Calculated properties

| Crystal | Case | Functional | Remark | log10 uptake-rate ratio, Cu(111) over SiOCH, at 150 °C (lower bound) | log10 uptake-rate ratio, Cu(111) over SiOCH, at 250 °C (lower bound) | log10 uptake-rate ratio, Cu(111) over SiOCH, at 350 °C (lower bound) | Upper limit of log10(R_Cu(111)/R_SiOCH) for uptake at 150 °C | Upper limit of log10(R_Cu(111)/R_SiOCH) for uptake at 250 °C | Upper limit of log10(R_Cu(111)/R_SiOCH) for uptake at 350 °C |
|---|---|---|---|---|---|---|---|---|---|
| bare Cu(111) versus methylated amorphous SiO2 (a model of SiOCH), with 2.8 Si-CH3 and 1.4 OH per nm² | initial uptake of Co(CO)3(NO) with no inhibitor, precursor at 10 Pa | transition-state theory on optB88-vdW//r2SCAN+rVV10 (no better than guessing on published processes) | r2SCAN+rVV10 missed its lab check on sticking probabilities; first steps on ideal surfaces, not a film's selectivity; one patch of a glass that a learned potential made; the limits are for a further step that takes 1 s or no time; the slab may have a lower form; this approach missed its lab check on selectivity | 10.3 | 5.8 | 3.4 | 13.8 | 11.3 | 9.4 |